Simulation summary

crystal	space group	functional	average volume per atom [Å^3/atom]
trigonal W2Sn2SSe7	P3m1	PBE+D3(BJ)	22